DFT results

| Crystal | Case | Theory | Remark | Lowest Hirshfeld spin population on one isopropoxo ligand | Highest Hirshfeld spin population on one isopropoxo ligand |
|---|---|---|---|---|---|
| gaseous CrO2(OiPr)2⁺ | doublet, cation of: diisopropoxodioxochromium | ωB97X-D3(BJ) | the ion is at best metastable | 0.00 | 0.96 |